Compound & Symmetry & Theory & Valence-band DOS effective mass m_d* from HSE06 [m_0] \\
\hline
Cd1 Cu2 S2 Se2 Si1 & C2 & HSE06 with spin-orbit coupling where it matters, at 300 K & 0.90 \\